Simulation summary

Task: estimate the RPBE on r²SCAN geometries result for V at an Ta site in a-Ta₄N₅ (averaged over sites) (remark: not checked against measurements; a learned potential made the glass; sites were chosen for an easy hop of the host's atom).
Answer: energy barrier for hopping into an adjacent Ta vacancy 0.61 eV

Task: estimate the PBEsol on r²SCAN geometries result for Li at an Ta site in a-Ta₅₀Si₂₀N₃₀ (averaged over sites) (remark: not checked against measurements; a learned potential made the glass; some hops end in hardly any well; only 2 sites gave a value; sites were chosen for an easy hop of the host's atom).
Answer: energy barrier for hopping into an adjacent Ta vacancy 0.31 eV and activation energy offset from tantalum self-diffusion by vacancy hopping (migration energy difference minus vacancy binding energy) -1.50 eV

Q: What does RPBE on r²SCAN geometries give for Be at an Ta site in a-TaN (averaged over sites) (remark: not checked against measurements; a learned potential made the glass; some hops don't start from their lowest state; some hops end in hardly any well; sites were chosen for an easy hop of the host's atom)?
A: The energy barrier for hopping into an adjacent Ta vacancy is 0.77 eV.

Task: estimate the PBEsol on r²SCAN geometries result for In at an Ta site in a-Ta₃₆Si₁₄N₅₀ (averaged over sites) (remark: not checked against measurements; a learned potential made the glass; other atoms move most in some hops; only 1 site gave a value; sites were chosen for an easy hop of the host's atom).
Answer: energy barrier for hopping into an adjacent Ta vacancy 0.64 eV

Q: What does DFT-r2SCAN give for B at an Ta site in a-Ta₃₆Si₁₄N₅₀ (averaged over sites) (remark: not checked against measurements; a learned potential made the glass; only 1 site gave a value; sites were chosen for an easy hop of the host's atom)?
A: The energy barrier for hopping into an adjacent Ta vacancy is 0.71 eV.

Task: estimate the PBEsol on r²SCAN geometries result for W at an Ta site in a-Ru₅₀Ta₅₀ (averaged over sites) (remark: not checked against measurements; a learned potential made the glass; only 2 sites gave a value; sites were chosen for an easy hop of the host's atom).
Answer: energy barrier for hopping into an adjacent Ta vacancy 1.34 eV